Computed values

[vdW-DF-cx] Ir4Ni (100) surface in I4/m, 6.0 Å thick film: density of states within about 0.2 eV of the Fermi energy = 1.565 states/eV per atom